Crystal; Space group; System; Functional; Calculated lowest direct bandgap [eV]
AuCuAl₂O₄; P6̄m2; at 4 GPa; DFT-r2SCAN; 2.306